gas-phase dissociative ionization e⁻ + (SiMe2OMe)2O → CH3Si(O)(CH3)OSi(CH3)2OCH3 + CH3⁺ + 2 e⁻, parent molecule: 1,3-dimethoxytetramethyldisiloxane; ωB97M-V//ωB97X-D3(BJ) (remark: not checked against measurements); thermochemical reaction threshold ΔE(0 K) 13.71 eV
the gas-phase dissociative electron attachment e⁻ + SiH3I → SiH3⁻ + I; B2GP-PLYP-D3(BJ)//ωB97X-D3(BJ) (remark: not checked against measurements); thermochemical reaction threshold ΔE(0 K) 1.86 eV
gas-phase dissociative ionization e⁻ + GeH2Ph → GeHPh⁺ + H + 2 e⁻; ωB97M-V//ωB97X-D3(BJ) (remark: not checked against measurements); thermochemical reaction threshold ΔE(0 K) 10.25 eV
gas-phase dissociative ionization e⁻ + HfCl(NMe2)2 → HfCl(NMe2) + NMe2⁺ + 2 e⁻; r²SCAN-D4//ωB97X-D3(BJ) (remark: not checked against measurements; the spin-orbit correction may lower a closed shell slightly too much; a ground state's spin is unsure; the ion is taken intact, though it has a lower isomer); thermochemical reaction threshold ΔE(0 K) 12.57 eV